Calculated properties

Calculations on the (0001) surface of Li4SrP2 [R-3m] with r2SCAN+rVV10 yield an IP of 3.39 eV.
With r2SCAN+rVV10, we obtain for an Ag2GeS3(100) slab [Cmc2_1] an IP of 5.93 eV.